Calculated properties

Q: What does r2SCAN+rVV10 give for C18H15FO (space group Pc)?
A: The mean Bader charge (C) is 0.05 e, the mean Bader charge (H) is 0.06 e, the mean Bader charge (O) is -1.06 e and the mean Bader charge (F) is -0.68 e.

Q: What does r2SCAN+rVV10 give for Ba6BiAs2P (space group P21/c)?
A: The electron density of states mass is 0.25 m_e, the effective density of conduction states at 300 K is 3.2e+18 per cm³, the distance to the next conduction band is 0.57 eV, the hole mass is 2.9 m_e, the hole density of states mass is 3.4 m_e and the effective density of valence states at 300 K is 1.6e+20 per cm³.

Task: estimate the r2SCAN+rVV10 result for Fr2TlScCl6 (space group Fm-3m).
Answer: electron density of states mass 10 m_e, effective density of conduction states at 300 K 8.3e+20 per cm³, distance to the next conduction band 0.00 eV, hole mass 0.81 m_e, hole density of states mass 1.9 m_e and effective density of valence states at 300 K 6.5e+19 per cm³

Task: estimate the r2SCAN result for CaCuAgSi2 (space group I-4m2).
Answer: unscreened plasma energy of free electrons 5.58 eV, least unscreened plasma energy over polarisations 5.28 eV, lowest plasmon 14.06 eV, sunlight absorbed by an opaque piece 45 %, daylight through a 10 nm film 44 % and width of hyperbolic range 0.00 eV